Simulation summary

[GGA-PBE] In₂B₃N₃P₂ (space group Cm): hole effective mass (harmonic mean over directions) = 0.662 mₑ
[MACE-MPA-0 (machine-learned potential)] VFe₃N (space group Pm3̄m) (remark: without LO-TO splitting): ω_max(Γ) = 525 1/cm